First-principles data

Compound  Space group  System  Functional  Result
intermetallic ZrIrCu  Cmcm, orthorhombic  at 10 GPa  HSE06  volume 16 Å³/atom
Sr2CAs2ClBr  Cm, monoclinic  -  HSE06  density 3.590 g/cm³; mean distance to the nearest neighbour 2.441 Å; lattice constant a 8.938 Å; lattice constant b 5.454 Å; lattice constant c 8.958 Å; β of the conventional cell 106.5 °